HSE06 on r²SCAN geometries run on elemental silicon (P6₃/mmc), V on Si's site at the I3 (T2) stacking fault on (0001), net charge +1 e (remark: not checked against measurements; the cell has little or no gap; the charge may not stay on the guest; the cell has no gap, so the charge may not stay on the guest) finished: E_seg at the site nearest the fault plane, negative for binding = 0.045 eV, ΔE_seg (most favorable site near the fault, negative = segregation favored) = 0.020 eV
ωB97M-V/SMD//B3LYP-D4 run on the aqueous cleavage of the Si-Si bond of SiH3-SiH3 (a cluster model of silicon) by OH⁻, 2 further explicit waters, etchant at 1 mol/L, associative path (remark: this method missed its lab check) finished: gas-phase electronic energy component of the Gibbs free energy of activation at 25 °C = -80.2 kJ mol⁻¹, contribution of implicit solvation to the free energy of activation at 25 °C = 65.8 kJ mol⁻¹, ΔZPE term of the free-energy barrier ΔG‡ at 25 °C = 8.6 kJ mol⁻¹, thermal correction to ΔH‡ at 25 °C (ZPE not included) = -0.1 kJ mol⁻¹, ΔG‡ − ΔH‡ at 25 °C (entropic term, −TΔS‡) = 43.4 kJ mol⁻¹
DFT (r2SCAN) run on diffusion of the Mo self-interstitial along the (103)[010] symmetric tilt grain boundary in C11b MoSi2 (remark: not checked against measurements) finished: segregation energy of the defect from the MoSi₂ lattice interior (negative = trapped at the boundary) = -2.17 eV
ωB97X-D3(BJ) run on transition state of the gas-phase abstraction Mo(PhMe)2 + H → Mo(cyclo[C(CH2)CHCHCHCHCH])(PhMe) + H2, on the doublet potential energy surface finished: bond-breaking C···H distance = 1.30 angstrom, breaking-bond C-H MBO = 0.56, length of the forming H–H bond = 0.99 angstrom, MBO(H–H) for the bond being formed = 0.42
DFT (PBEsol) run on NiAl (Pm-3m), kink in the step along [1-11] on the (110) surface, unreconstructed, from the vicinal (6 5 -2) surface with kinks 8.3 Å apart and terraces 7.7 Å wide, the sort of kink that has 0.5 fewer Al atoms than the crystal and its terraces would have, for the Al atom with 12 neighbours within 2.98 Å finished: z − z_bulk (z along the outward normal of the vicinal surface) = 0.15 angstrom, average relative bond-length change Δd/d_bulk = 0.8 %
DFT-LDA run on ZrSSe (Se-Zr-S from the bottom) on SnSe₂ bilayer sliding from AbC AcB to AbC BaC stacking, stacking order: bottom → top, anions: uppercase, in-plane lattices: strained to match (remark: not checked against measurements; the LDA lacks long-range dispersion) finished: interlayer binding energy per area in AbC BaC stacking = 13.17 meV/Å^2
r²SCAN+rVV10 run on amorphous Si2N2O with 1.7 NH2, 3.4 OH and 3.4 NH per nm², etch step (*NH)(*O)SiF2 + HF(g) → (*NH)SiF3 + *OH (HF breaking the Si-O back bond; once the site has reacted with 1 HF), at the Si that starts bonded to F at 1.58, F at 1.60, O at 1.62 and N at 1.68 Å, whose 1.62 Å bond breaks, 1.18 nm² cell (remark: its edge-sharing tetrahedra may be unusually reactive; one patch of a glass that a learned potential made; one site of one small amorphous model; the surface is metastable, as it has a lower form) finished: change in zero-point energy from the separated reactants to the product = 0.09 eV
rev-vdW-DF2 on r²SCAN+rVV10 geometries run on one K atom on substrate-free monolayer 1H-MoSe₂ with a Mo-centred vacancy including three of its first-shell Se atoms (cut from the top face) (remark: not checked against measurements) finished: activation energy for passing through the sheet from above, starting from the landing site = 2.55 eV, through-layer migration barrier for an atom landing on the lower face, relative to its landing site = 2.46 eV